Calculated properties

With transition-state theory on optB88-vdW//r2SCAN+rVV10, we obtain for tricarbonyl(trimethylenemethane)ruthenium adsorbed on a full inhibitor layer of aniline (bound by aniline → C6H6N* + ½ H2; 2.6 per nm²), less one molecule per cell, on bare (110) face of molybdenum (1.54 nm² cell, gas at 10 Pa) (remark: not checked against measurements; the adsorbed molecule has taken so much charge that it has all but reacted; with estimated vibrations) a log10 of the equilibrium fractional coverage by the intact molecule, ignoring reactions (250 °C) of 0.0.
With DFT-PBEsol, we obtain for amorphous Mo50Al50 (a-Mo50Al50) (melt-quenched) (remark: a learned potential made the glass) a shortest distance from Al to the nearest Al of 2.44 Å, a shortest distance from Al to the nearest Mo of 2.45 Å and a shortest distance from Mo to the nearest Mo of 2.37 Å.
With DFT-HSE06, we obtain for Co_C in diamond (carbon) (in its lowest form at each charge) a change in formation energy at a hydrostatic volume change of -1.5% (charge +1, Fermi level at the valence band top) of 320 meV, a change in formation energy at a hydrostatic volume change of +1.5% (charge +1, Fermi level at the valence band top) of -311 meV, a change in formation energy at -2% biaxial strain in the (001) plane in the most favourable orientation (charge +1, Fermi level at the valence band top) of 887 meV, a change in formation energy at +2% biaxial strain in the (001) plane in the most favourable orientation (charge +1, Fermi level at the valence band top) of -481 meV, a change in formation energy at -1% strain under uniaxial stress along [110] in the most favourable orientation (charge +1, Fermi level at the valence band top) of 234 meV and a change in formation energy at +1% strain under uniaxial stress along [110] in the most favourable orientation (charge +1, Fermi level at the valence band top) of -121 meV.
Calculations on dimolybdenum nitride (#141) with RPBE (remark: not checked against measurements; the phonons aren't converged; the lattice has imaginary phonons at 295 K in one or more functionals) yield a product ρλ of resistivity and mean free path (constant mean free path, along a) of 7.71 ×10⁻¹⁶ Ω m², a product ρλ of resistivity and mean free path (constant mean free path, along c) of 8.61 ×10⁻¹⁶ Ω m² and a product ρλ of resistivity and mean free path (constant mean free path, averaged over directions) of 7.99 ×10⁻¹⁶ Ω m².
Calculations on the reaction Ru(EtCp)2 → C14H17Ru* + H* (by C-H scission; Ru(EtCp)2 = bis(ethylcyclopentadienyl)ruthenium) at a full inhibitor layer of acetic acid (bound by AcOH → C2H3O2* + ½ H2; 7.6 per nm²), less one molecule per cell, on bare (0001) face of ruthenium (1.57 nm² cell, gas at 10 Pa) with transition-state theory on rev-vdW-DF2//r2SCAN+rVV10 (remark: not checked against measurements; assumes that the H is carried off; with estimated vibrations) yield a log10 of the net rate per site in s⁻¹, ignoring competing reactions (150 °C) of -7.7, a log10 of the net rate per site in s⁻¹, ignoring competing reactions (250 °C) of -6.5 and a log10 of the net rate per site in s⁻¹, ignoring competing reactions (350 °C) of -5.7.
With DFT-PBEsol, we obtain for monoclinic (P21/c) ZrO2 with Gd on 6.25% of the cation sites, Ga on 6.25% of the cation sites and compensating vacancies on 3.12% of the O sites (stress-free, one quasi-random Zr28Gd2Ga2O62 cell) (remark: not checked against measurements) a shortest edge of the pseudocubic cell of 5.148 Å, a middle edge of the pseudocubic cell of 5.192 Å and a longest edge of the pseudocubic cell of 5.315 Å.
With r2SCAN+rVV10, we obtain for yttrium-doped wurtzite AlN (16.7% of cation sites) ((0001) film at 0% biaxial strain, one quasi-random Al40Y8N48 cell, lowest unconstrained path found for polarization reversal in 48 formula units) a volume per cation site (at the transition state) of 23.27 Å³, a c/a ratio (at the transition state) of 1.604 and a calculated band gap (at the transition state) of 3.42 eV.
Calculations on As_Si-O_i in quartz (silicon(IV) oxide) (#154) (charge -1) with DFT-r2SCAN yield a Bader charge of O (one atom 3.0 Å from the defect's centre) of -1.61 e, a Bader charge of O (one atom 3.1 Å from the defect's centre) of -1.60 e, a Bader charge of O (one atom 3.2 Å from the defect's centre) of -1.60 e, a Bader charge of O (one atom 3.3 Å from the defect's centre) of -1.61 e, a Bader charge of O (one atom 3.4 Å from the defect's centre) of -1.62 e and a Bader charge of Si (mean over 2 atoms 3.9 Å from the defect's centre) of 3.22 e.